Relaxed structures from a DFT study of atomic B adsorbed on Ir(211) precovered with 3.7 B per nm²

They can include metastable forms and reference structures, such as a clean host or a free molecule. Learned potentials proposed many of the starting structures, and made any amorphous part.

A slab (B5Ir72), relaxed in rev-vdW-DF2 with the first 36 atoms held:
77
Lattice="10.5678 0 0 -2.1136 10.3543 0 0 0 22.5" pbc="T T F"
Ir 9.511 0.863 6
Ir 7.397 2.589 6
Ir 5.284 4.314 6
Ir 3.17 6.04 6
Ir 1.057 7.766 6
Ir -1.057 9.492 6
Ir 3.523 0 6.788
Ir 1.409 1.726 6.788
Ir -0.705 3.451 6.788
Ir 7.75 5.177 6.788
Ir 5.636 6.903 6.788
Ir 3.523 8.629 6.788
Ir 5.988 0.863 7.575
Ir 3.875 2.589 7.575
Ir 1.761 4.314 7.575
Ir -0.352 6.04 7.575
Ir 8.102 7.766 7.575
Ir 5.988 9.492 7.575
Ir 0 0 8.363
Ir 8.454 1.726 8.363
Ir 6.341 3.451 8.363
Ir 4.227 5.177 8.363
Ir 2.114 6.903 8.363
Ir 0 8.629 8.363
Ir 2.466 0.863 9.151
Ir 0.352 2.589 9.151
Ir 8.806 4.314 9.151
Ir 6.693 6.04 9.151
Ir 4.579 7.766 9.151
Ir 2.466 9.492 9.151
Ir 7.045 0 9.938
Ir 4.932 1.726 9.938
Ir 2.818 3.451 9.938
Ir 0.705 5.177 9.938
Ir -1.409 6.903 9.938
Ir 7.045 8.629 9.938
Ir 9.502 0.848 10.696
Ir 7.38 2.571 10.696
Ir 5.268 4.293 10.685
Ir 3.159 6.026 10.697
Ir 1.039 7.749 10.695
Ir -1.074 9.47 10.689
Ir 1.394 1.718 11.476
Ir 9.84 3.427 11.495
Ir 7.736 5.148 11.464
Ir 5.618 6.887 11.462
Ir 3.495 8.596 11.491
Ir 1.387 10.331 11.465
Ir 5.98 0.858 12.245
Ir 1.758 4.303 12.239
Ir 5.983 9.481 12.233
Ir 3.861 2.597 12.268
Ir -0.352 6.021 12.251
Ir 8.108 7.769 12.256
Ir 0.061 0.006 13.147
Ir 4.295 5.202 13.126
Ir 8.486 1.785 13.187
Ir 6.344 3.514 13.151
Ir 2.15 6.978 13.203
Ir 0.012 8.687 13.15
Ir 2.482 0.839 13.768
Ir 8.79 4.38 13.814
Ir 6.687 6.041 13.777
Ir 4.631 7.794 13.825
Ir 2.49 9.539 13.831
Ir 0.331 2.531 13.87
B 2.781 5.433 14.455
B 9.141 0.282 14.553
Ir 4.874 1.701 14.574
B 6.896 2.099 14.56
Ir 9.09 6.9 14.563
B 0.549 7.318 14.589
Ir 7.052 8.558 14.556
Ir 4.933 10.343 14.601
Ir 2.897 3.37 14.689
Ir 0.686 5.183 14.671
B 1.056 3.348 15.536

A slab (B5Ir72), relaxed in rev-vdW-DF2 with the first 36 atoms held:
77
Lattice="10.5678 0 0 -2.1136 10.3543 0 0 0 22.5" pbc="T T F"
Ir 9.511 0.863 6
Ir 7.397 2.589 6
Ir 5.284 4.314 6
Ir 3.17 6.04 6
Ir 1.057 7.766 6
Ir -1.057 9.492 6
Ir 3.523 0 6.788
Ir 1.409 1.726 6.788
Ir -0.705 3.451 6.788
Ir 7.75 5.177 6.788
Ir 5.636 6.903 6.788
Ir 3.523 8.629 6.788
Ir 5.988 0.863 7.575
Ir 3.875 2.589 7.575
Ir 1.761 4.314 7.575
Ir -0.352 6.04 7.575
Ir 8.102 7.766 7.575
Ir 5.988 9.492 7.575
Ir 0 0 8.363
Ir 8.454 1.726 8.363
Ir 6.341 3.451 8.363
Ir 4.227 5.177 8.363
Ir 2.114 6.903 8.363
Ir 0 8.629 8.363
Ir 2.466 0.863 9.151
Ir 0.352 2.589 9.151
Ir 8.806 4.314 9.151
Ir 6.693 6.04 9.151
Ir 4.579 7.766 9.151
Ir 2.466 9.492 9.151
Ir 7.045 0 9.938
Ir 4.932 1.726 9.938
Ir 2.818 3.451 9.938
Ir 0.705 5.177 9.938
Ir -1.409 6.903 9.938
Ir 7.045 8.629 9.938
Ir 9.493 0.841 10.689
Ir 7.379 2.571 10.697
Ir 5.263 4.289 10.693
Ir 3.156 6.018 10.697
Ir 1.04 7.744 10.689
Ir -1.073 9.472 10.683
Ir 1.381 1.695 11.469
Ir 9.834 3.417 11.485
Ir 7.731 5.153 11.472
Ir 5.617 6.88 11.472
Ir 3.495 8.593 11.485
Ir 1.384 10.321 11.469
Ir 5.976 0.855 12.234
Ir 1.756 4.3 12.234
Ir -0.362 6.021 12.239
Ir 8.09 7.751 12.238
Ir 5.971 9.478 12.239
Ir 3.877 2.591 12.256
Ir 0.044 0.054 13.178
Ir 8.503 1.784 13.192
Ir 6.351 3.511 13.151
Ir 4.283 5.199 13.151
Ir 2.161 6.963 13.192
Ir 0.045 8.682 13.175
Ir 2.485 0.886 13.798
Ir 0.393 2.624 13.826
Ir 8.808 4.335 13.816
Ir 6.685 6.032 13.793
Ir 4.6 7.771 13.816
Ir 2.492 9.539 13.826
B 9.054 0.304 14.569
Ir 4.865 1.714 14.556
B 6.894 2.105 14.561
Ir 2.82 3.384 14.556
Ir 0.705 5.14 14.611
B 2.797 5.449 14.561
Ir 9.127 6.86 14.624
B 0.599 7.206 14.568
Ir 7.009 8.588 14.624
B -1.515 8.929 14.561
Ir 4.896 10.347 14.611

A slab (B5Ir72), relaxed in rev-vdW-DF2 with the first 36 atoms held:
77
Lattice="10.5678 0 0 -2.1136 10.3543 0 0 0 22.5" pbc="T T F"
Ir 9.511 0.863 6
Ir 7.397 2.589 6
Ir 5.284 4.314 6
Ir 3.17 6.04 6
Ir 1.057 7.766 6
Ir -1.057 9.492 6
Ir 3.523 0 6.788
Ir 1.409 1.726 6.788
Ir -0.705 3.451 6.788
Ir 7.75 5.177 6.788
Ir 5.636 6.903 6.788
Ir 3.523 8.629 6.788
Ir 5.988 0.863 7.575
Ir 3.875 2.589 7.575
Ir 1.761 4.314 7.575
Ir -0.352 6.04 7.575
Ir 8.102 7.766 7.575
Ir 5.988 9.492 7.575
Ir 0 0 8.363
Ir 8.454 1.726 8.363
Ir 6.341 3.451 8.363
Ir 4.227 5.177 8.363
Ir 2.114 6.903 8.363
Ir 0 8.629 8.363
Ir 2.466 0.863 9.151
Ir 0.352 2.589 9.151
Ir 8.806 4.314 9.151
Ir 6.693 6.04 9.151
Ir 4.579 7.766 9.151
Ir 2.466 9.492 9.151
Ir 7.045 0 9.938
Ir 4.932 1.726 9.938
Ir 2.818 3.451 9.938
Ir 0.705 5.177 9.938
Ir -1.409 6.903 9.938
Ir 7.045 8.629 9.938
Ir 9.495 0.849 10.69
Ir 7.378 2.572 10.696
Ir 5.273 4.297 10.691
Ir 3.161 6.031 10.698
Ir 1.04 7.747 10.699
Ir -1.054 9.47 10.668
Ir 1.403 1.708 11.469
Ir 9.837 3.41 11.496
Ir 7.734 5.157 11.469
Ir 5.612 6.877 11.458
Ir 3.486 8.596 11.498
Ir 1.385 10.338 11.494
Ir 1.762 4.301 12.237
Ir -0.359 6.029 12.239
Ir 5.977 9.486 12.24
Ir 5.984 0.856 12.253
Ir 3.87 2.595 12.254
Ir 8.101 7.762 12.253
Ir 8.436 10.321 13.009
Ir 0.019 8.66 13.126
Ir 8.493 1.769 13.185
Ir 6.342 3.517 13.161
Ir 4.275 5.203 13.162
Ir 2.174 6.978 13.233
Ir 8.809 4.359 13.825
Ir 6.674 6.042 13.779
Ir 4.634 7.818 13.829
Ir 2.48 9.555 13.842
Ir 2.383 0.819 13.938
Ir 0.326 2.666 13.89
B 6.875 2.072 14.54
Ir 7.059 8.602 14.541
Ir 4.834 1.707 14.558
Ir 2.831 3.391 14.56
Ir 0.698 5.173 14.615
B 2.785 5.449 14.573
Ir 9.072 6.887 14.556
B 0.532 7.276 14.56
Ir 5.014 10.344 14.607
B 9.349 0.383 14.8
B 0.492 0.847 14.877

A slab (B5Ir72), relaxed in rev-vdW-DF2 with the first 36 atoms held:
77
Lattice="10.5678 0 0 -2.1136 10.3543 0 0 0 22.5" pbc="T T F"
Ir 9.511 0.863 6
Ir 7.397 2.589 6
Ir 5.284 4.314 6
Ir 3.17 6.04 6
Ir 1.057 7.766 6
Ir -1.057 9.492 6
Ir 3.523 0 6.788
Ir 1.409 1.726 6.788
Ir -0.705 3.451 6.788
Ir 7.75 5.177 6.788
Ir 5.636 6.903 6.788
Ir 3.523 8.629 6.788
Ir 5.988 0.863 7.575
Ir 3.875 2.589 7.575
Ir 1.761 4.314 7.575
Ir -0.352 6.04 7.575
Ir 8.102 7.766 7.575
Ir 5.988 9.492 7.575
Ir 0 0 8.363
Ir 8.454 1.726 8.363
Ir 6.341 3.451 8.363
Ir 4.227 5.177 8.363
Ir 2.114 6.903 8.363
Ir 0 8.629 8.363
Ir 2.466 0.863 9.151
Ir 0.352 2.589 9.151
Ir 8.806 4.314 9.151
Ir 6.693 6.04 9.151
Ir 4.579 7.766 9.151
Ir 2.466 9.492 9.151
Ir 7.045 0 9.938
Ir 4.932 1.726 9.938
Ir 2.818 3.451 9.938
Ir 0.705 5.177 9.938
Ir -1.409 6.903 9.938
Ir 7.045 8.629 9.938
Ir 9.496 0.84 10.7
Ir 7.38 2.569 10.699
Ir 5.269 4.297 10.694
Ir 3.155 6.019 10.699
Ir 1.037 7.746 10.7
Ir -1.071 9.474 10.688
Ir 1.399 1.708 11.484
Ir 9.833 3.411 11.484
Ir 7.731 5.153 11.463
Ir 5.617 6.88 11.463
Ir 3.489 8.591 11.484
Ir 1.394 10.341 11.484
Ir 5.966 0.851 12.237
Ir 1.754 4.29 12.237
Ir -0.364 6.024 12.238
Ir 5.975 9.477 12.238
Ir 3.882 2.598 12.258
Ir 8.103 7.766 12.253
Ir 0.043 0.013 13.144
Ir 0.004 8.674 13.144
Ir 8.501 1.786 13.198
Ir 6.34 3.497 13.16
Ir 4.272 5.185 13.16
Ir 2.163 6.961 13.198
Ir 0.354 2.628 13.809
Ir 8.814 4.359 13.826
Ir 6.68 6.025 13.775
Ir 4.622 7.782 13.826
Ir 2.504 9.501 13.809
Ir 2.421 0.807 13.852
B 9.126 0.253 14.554
Ir 4.94 1.676 14.595
B 6.965 2.127 14.596
Ir 2.768 3.449 14.595
Ir 0.691 5.175 14.6
B 2.804 5.525 14.595
Ir 9.072 6.883 14.555
B 0.536 7.266 14.554
Ir 7.043 8.54 14.555
Ir 4.933 10.341 14.6
B 3.153 1.705 15.529

A slab (B5Ir72), relaxed in rev-vdW-DF2 with the first 36 atoms held:
77
Lattice="10.5678 0 0 -2.1136 10.3543 0 0 0 22.5" pbc="T T F"
Ir 9.511 0.863 6
Ir 7.397 2.589 6
Ir 5.284 4.314 6
Ir 3.17 6.04 6
Ir 1.057 7.766 6
Ir -1.057 9.492 6
Ir 3.523 0 6.788
Ir 1.409 1.726 6.788
Ir -0.705 3.451 6.788
Ir 7.75 5.177 6.788
Ir 5.636 6.903 6.788
Ir 3.523 8.629 6.788
Ir 5.988 0.863 7.575
Ir 3.875 2.589 7.575
Ir 1.761 4.314 7.575
Ir -0.352 6.04 7.575
Ir 8.102 7.766 7.575
Ir 5.988 9.492 7.575
Ir 0 0 8.363
Ir 8.454 1.726 8.363
Ir 6.341 3.451 8.363
Ir 4.227 5.177 8.363
Ir 2.114 6.903 8.363
Ir 0 8.629 8.363
Ir 2.466 0.863 9.151
Ir 0.352 2.589 9.151
Ir 8.806 4.314 9.151
Ir 6.693 6.04 9.151
Ir 4.579 7.766 9.151
Ir 2.466 9.492 9.151
Ir 7.045 0 9.938
Ir 4.932 1.726 9.938
Ir 2.818 3.451 9.938
Ir 0.705 5.177 9.938
Ir -1.409 6.903 9.938
Ir 7.045 8.629 9.938
Ir 9.495 0.839 10.697
Ir 7.4 2.592 10.674
Ir 5.263 4.293 10.686
Ir 3.155 6.019 10.695
Ir 1.037 7.748 10.711
Ir -1.073 9.475 10.684
Ir 1.387 1.7 11.463
Ir 9.835 3.41 11.49
Ir 7.729 5.156 11.459
Ir 5.608 6.879 11.464
Ir 3.491 8.601 11.497
Ir 1.404 10.329 11.471
Ir 6.006 0.884 12.214
Ir 5.978 9.471 12.236
Ir 3.874 2.582 12.253
Ir 1.745 4.312 12.255
Ir -0.358 6.035 12.252
Ir 8.117 7.767 12.269
Ir 0.051 0.003 13.146
Ir 6.339 3.5 13.147
Ir 4.265 5.184 13.143
Ir 8.504 1.776 13.211
Ir 2.128 6.947 13.199
Ir -0.012 8.626 13.157
Ir 2.434 0.848 13.774
Ir 0.397 2.573 13.821
Ir 8.791 4.346 13.806
Ir 6.647 6.018 13.772
Ir 4.627 7.764 13.823
Ir 2.481 9.538 13.875
B 6.88 2.083 14.547
B 2.726 5.413 14.517
Ir 9.068 6.832 14.546
B 9.123 0.241 14.55
Ir 4.849 1.704 14.551
Ir 2.81 3.352 14.563
Ir 0.635 5.149 14.603
Ir 7.037 8.536 14.562
Ir 4.91 10.337 14.592
B 1.357 8.32 14.914
B 0.37 7.106 15.305
